crystal; symmetry; system; method; remark; result
a-HfO2 (6.7 OH/nm²); -; "reaction O-H* + Hf(OtBu)4 → O-Hf(OtBu)3* + tBuOH (Hf(OtBu)4 = tetrakis(tert-butoxo)hafnium) at a full inhibitor layer of acetylacetone (enol) (bound by Hacac + OH* → C5H7O2* + H2O; 3.3 per nm²), simulation cell cross-section 1.19 nm²"; rev-vdW-DF2//r2SCAN+rVV10; "not checked against measurements; from a constrained structure, not a true saddle; one patch of a glass that a learned potential made"; "saddle-point energy relative to the isolated reactants 3.58 eV; ΔE‡ shift of the TS level by the inhibitor (inhibited − uninhibited, best site on each) 5.09 eV"
SiF3N(CH3)2* dissociation to SiF2N(CH3)2* and F* on Mo/Si-terminated t-MoSi2(110); -; -; rev-vdW-DF2; not checked against measurements; reaction energy E_rxn, non-interacting separate adsorbates -0.53 eV
diamond cubic Si; Fd-3m; interstitial H, in its lowest form at each charge; r2SCAN; -; "ΔV_rel (q = +1, E_F = E_V) 9.3 Å^3; defect relaxation volume in charge state +1 at E_F = E_CBM 6.5 Å^3; strain derivative of the defect formation energy, dE_f/dε, for biaxial tension in the (001) plane, q = +1, E_F at the VBM -71 meV/%; dE_f/dε for uniaxial stress ∥ [110] (ε > 0 in tension, q = +1, E_F = E_VBM, min. over orientations) -50 meV/%; maximum strain derivative of the defect formation energy over orientations, uniaxial tension along [110], charge state +1, Fermi level at the VBM -17 meV/%"
the gas-phase dissociative electron attachment e⁻ + TiClBr3 → TiClBr2 + Br⁻; -; -; CCSD(T)//ωB97X-D3(BJ); "not checked against measurements; some of this molecule's thresholds have a large triples correction"; thermodynamic threshold energy at 0 K 0.07 eV
gaseous [GaBr]2; -; -; PBE0-D3(BJ); -; "dipole moment 0.01 D; orbital energy of the HOMO -6.70 eV; calculated energy difference between the LUMO and the HOMO 4.91 eV; zero-point energy (ZPE) 4.1 kJ/mol; S°(298 K) 377 J/(mol K); harmonic frequency of the strongest IR band 168 1/cm"
amorphous In-Ga oxide (In:Ga = 2:1); -; Ga atom (bonded to 5 O at 1.86 to 2.30 Å), defect-free, quenched sample 1; LAK on r2SCAN geometries; "such values missed their lab check; a learned potential made the glass"; NQCC C_Q for Ga-71 -22.4 MHz
Ni(CO)4(ads) → Ni(CO)3(ads) + CO(ads) on mixed-terminated (Ni/Si) NiSi(111); -; -; harmonic transition-state theory on RPBE//rev-vdW-DF2; -; "log10(k_rev/s⁻¹) at 300 °C, per site at unit coverages 1.4; log10 of the reactive sticking coefficient at 300 °C -11.9"
interstitial O2 in a-Ga2O3; -; charge -1, as a superoxide ion, with O bonded to Ga at 1.99 Å, and O bonded to Ga at 2.05 Å, Ga at 2.18 Å; r2SCAN; a learned potential made the glass; "oxygen–oxygen bond length 1.332 Å; wavenumber of the highest harmonic normal mode of the defect in a frozen host 1096 1/cm; average partial charge of that oxygen from Bader analysis -0.43 e"